First-principles data

Sn2InAu2Ag3 (Pm), -0.8% uniaxial strain along [001] by WC → density of states within about 0.2 eV of the Fermi level 0.318 states/eV per atom
SiZrO4 (I-4m2) by rigid-ion Morse (force field) (remark: doubtful: it relaxed to a cell whose proportions differ from the given one's by over 8%) → lowest optical phonon at the zone centre (negative if imaginary) -204.6 cm⁻¹
Nb3Ti2CN4 (Immm) by PBE → volume 10.5 Å³/atom
GaInPSb (Pmm2), +0.8% biaxial strain in the (010) plane by PET-MAD-S 1.6 (machine-learned potential) (remark: without LO-TO splitting) → highest zone-center phonon frequency 299 cm-1